DFT results

* adsorbate-free Pt (111) facet, Cl atom (bonded to Hf, and to Pt of the surface; one of 3 alike) of intact adsorbed HfCl4, adsorption density 0.94 nm⁻²: r²SCAN ΔSCF on r²SCAN+rVV10 geometries (remark: not checked against measurements) core-level Cl 2p3/2 binding-energy shift (relative to Cl bonded to Hf in gaseous HfCl4, after adding the adsorbate-free surface's work function) -2.33 eV, initial-state part of the Cl 2p3/2 shift (relative to Cl bonded to Hf in gaseous HfCl4, after adding the adsorbate-free surface's work function) 0.51 eV, final-state (screening) part of the Cl 2p3/2 shift (relative to Cl bonded to Hf in gaseous HfCl4, after adding the adsorbate-free surface's work function) -2.84 eV
* adsorbate-free Ru (0001) facet, Cl atom (in Cl3Si; bonded to Si) of the adsorbed product of the step SiCl4 → SiCl3* + Cl*, adsorption density 0.99 nm⁻²: RPBE ΔSCF on r²SCAN+rVV10 geometries (remark: not checked against measurements; the product may have lower forms) core-level Cl 2p3/2 binding-energy shift (relative to Cl bonded to Si in gaseous SiCl4, after adding the adsorbate-free surface's work function) -2.59 eV
* Ge(100)-(2×1) with one OH and one H coadsorbed on each dimer in a non-alternating arrangement along the row, Cl atom (in AlCl2; bonded to Al; one of 2 alike) of the adsorbed product of the step O-H* + AlCl3 → O-AlCl2* + HCl, adsorption density 0.78 nm⁻²: HSE06 ΔSCF on r²SCAN+rVV10 geometries (remark: not checked against measurements; the product may have lower forms) core-level Cl 2p3/2 binding-energy shift (relative to Cl bonded to Al in gaseous AlCl3) -2.77 eV
* 0.25 ML O(fcc)/Ir(111)-(2×2), Cl atom (in C2H6ClSi; bonded to Si, and to Ir of the surface) of reacted SiMe2Cl2 (split into C2H6ClSi (on Ir and O) and Cl (on Ir)), adsorption density 0.98 nm⁻²: RPBE ΔSCF on r²SCAN+rVV10 geometries (remark: not checked against measurements; other products may be lower) core-level Cl 2p3/2 binding-energy shift (relative to Cl bonded to Si in gaseous SiMe2Cl2, after adding the adsorbate-free surface's work function) -1.22 eV
* hydroxyl-terminated hexagonal La2O3(0001) with a surface OH density of 10.0 nm⁻², Cl atom (bonded to 3 La of the surface) of reacted Cl2 (split into 2 × Cl (on La)), adsorption density 0.83 nm⁻²: HSE06 ΔSCF on r²SCAN+rVV10 geometries (remark: not checked against measurements; one of several forms of this termination; the surface is metastable, as it has a lower form; other products may be lower; a little less sure, as it converged slowly) core-level Cl 2p3/2 binding-energy shift (relative to Cl bonded to Cl in gaseous Cl2) -5.82 eV
* adsorbate-free W (110) facet, Cl atom (bonded to 3 W of the surface) of reacted TaCl5 (split into Cl4Ta (on W) and Cl (on W)), adsorption density 0.88 nm⁻²: PBEsol ΔSCF on r²SCAN+rVV10 geometries (remark: not checked against measurements; other products may be lower) core-level Cl 2p3/2 binding-energy shift (relative to Cl bonded to Ta in gaseous TaCl5, a mean over 5 such atoms, after adding the adsorbate-free surface's work function) -1.45 eV
* hydroxyl-covered monoclinic HfO2(-111) with OH densities of 2.3 nm⁻² (terminal) and 2.3 nm⁻² (bridging), Cl atom (bonded to Si; accepting an H bond from O) of intact adsorbed SiMe2Cl2, adsorption density 0.76 nm⁻²: HSE06 ΔSCF on r²SCAN+rVV10 geometries (remark: not checked against measurements; partly dissociated, with a bond stretched by over 18%; at best metastable, as a reacted form is lower) core-level Cl 2p3/2 binding-energy shift (relative to Cl bonded to Si in gaseous SiMe2Cl2) -1.69 eV
* (10-10) surface of AlN with one NH2 group bound to each outermost aluminum atom and one hydrogen atom to each outermost nitrogen atom, Cl atom (bonded to Al; accepting 3 H bonds from N; one of 2 alike) of intact adsorbed AlCl3, adsorption density 1.08 nm⁻²: PBEsol ΔSCF on r²SCAN+rVV10 geometries (remark: not checked against measurements) core-level Cl 2p3/2 binding-energy shift (relative to Cl bonded to Al in gaseous AlCl3) -4.22 eV
* monoclinic ZrO2(-111) hydroxylated to 4.5 bridged OH groups/nm², Cl atom (in Cl3Ti; bonded to Ti, and to Zr of the surface; Cl-Ti 2.38 Å, Cl-surface Zr 2.76 Å) of the adsorbed product of the step O-H* + TiCl4 → O-TiCl3* + HCl, adsorption density 0.75 nm⁻²: PBEsol ΔSCF on r²SCAN+rVV10 geometries (remark: not checked against measurements; the product may have lower forms) core-level Cl 2p3/2 binding-energy shift (relative to Cl bonded to Ti in gaseous TiCl4) -2.65 eV
* Si(100)-(2×1), with one H on each dimer atom, Cl atom (in Cl4HMo; bonded to Mo; 5.1 Å above the adsorbate-free surface's top heavy atom) of reacted MoOCl4 (split into Cl4Mo (on H) and O (on Si)), coverage 0.85 per nm²: r²SCAN ΔSCF on r²SCAN+rVV10 geometries (remark: not checked against measurements; other products may be lower; less sure, as electrons probably drifted into a level that the hole pulls down) core-level Cl 2p3/2 binding-energy shift (relative to Cl bonded to Mo in gaseous MoOCl4) -2.52 eV, final-state (screening) part of the Cl 2p3/2 shift (relative to Cl bonded to Mo in gaseous MoOCl4) -1.32 eV
* adsorbate-free Ta (110) facet, Cl atom (in BCl; bonded to B) of reacted BCl3 (split into BCl (on Ta) and 2 × Cl (on Ta)), adsorption density 0.81 nm⁻²: RPBE ΔSCF on r²SCAN+rVV10 geometries (remark: not checked against measurements; other products may be lower) core-level Cl 2p3/2 binding-energy shift (relative to Cl bonded to B in gaseous BCl3, after adding the adsorbate-free surface's work function) -3.56 eV
* bare (010) surface of NiSi (space group Pnma, b < a and b < c), Cl atom (in Cl4W; bonded to W, and to Ni of the surface; Cl-W 2.31 Å, Cl-surface Ni 2.29 Å) of reacted WCl5 (split into Cl4W (on Ni and Si) and Cl (on Si)), adsorption density 0.89 nm⁻²: RPBE ΔSCF on r²SCAN+rVV10 geometries (remark: not checked against measurements; the thin slab distorts; the surface is metastable, as it has a lower form; other products may be lower) core-level Cl 2p3/2 binding-energy shift (relative to Cl bonded to H in gaseous HCl, after adding the adsorbate-free surface's work function) -3.72 eV